Calculated properties

| compound | case | method | remark | result |
|---|---|---|---|---|
| unsupported (010) nanosheet comprising 6 cationic layers of m-Hf0.5Zr0.5O2 (P21/c) | alternating Hf and Zr planes, 3 H2O adsorbed per 27 Å² cell on each surface | one-shot HSE06 on r2SCAN+rVV10 orbitals and geometries | not checked against measurements; some molecules are loosely bound and turn easily; sensitive to the arrangement of H; the k-mesh can miss a band edge | depth of the bulk conduction band minimum below the higher of the two surface vacuum levels 1.07 eV; electron affinity E_vac − E_C (bulk E_C, lower of the two faces' vacuum levels) 1.00 eV |
| freestanding (100)-oriented tetragonal HfO2 (P42/nmc) thin film with a thickness of 8 cation layers | hkl in the 3.6 × 3.6 × 5.2 Å cell setting, 1 HF/37 Å² adsorbed on each face | one-shot HSE06 on r2SCAN+rVV10 orbitals and geometries | not checked against measurements; it may have no barrier to the lower form; sensitive to the arrangement of H; only metastable; the k-mesh can miss a band edge | average bulk-based EA of the two surfaces 1.99 eV |
| unsupported (011) nanosheet comprising 7 cationic layers of m-ZrO2 (P21/c) | pristine surface | HSE06 on r2SCAN+rVV10 geometries | not checked against measurements; the k-mesh can miss a band edge | depth of the bulk conduction band minimum below the higher of the two surface vacuum levels 2.13 eV; electron affinity E_vac − E_C (bulk E_C, lower of the two faces' vacuum levels) 1.72 eV |